First-principles data

Q: What does HSE give for Bi3As5Se12 (space group Pm)?
A: The average distance between Bi and its 7 nearest neighbours is 3.099 angstrom and the average distance between As and its 7 nearest neighbours is 3.015 angstrom.

Q: What does r²SCAN give for Sr2Hg4In2BiSb (space group Cm)?
A: The average distance between Bi and its 7 nearest neighbours is 3.225 angstrom and the average distance between Sb and its 7 nearest neighbours is 3.164 angstrom.